Task: estimate the PBEsol result for Ni7Si (space group #225) (-2.4% [111] uniaxial strain).
Answer: length of lattice vector a 6.899 angstrom, density 8.883 g/cm³, mean nearest-neighbor separation 2.414 angstrom, shortest center-to-vertex distance in the Ni coordination polyhedron 2.414 angstrom, first-shell Ni bond distance (max.) 2.464 angstrom and average transverse strain 0.657 %